Calculated properties

revPBE+D3(BJ) run on SiGeO4 [C222_1] (remark: doubtful: it includes the strain energy of another functional's geometry) finished: mixing energy relative to SiO2 and GeO2 in the P41212 structure = 10.97 meV/atom
DFT-r2SCAN run on Si3GeO8 [C2] (remark: doubtful: it includes the strain energy of another functional's geometry) finished: mixing energy relative to SiO2 and GeO2 in the P41212 structure = 6.352 meV/atom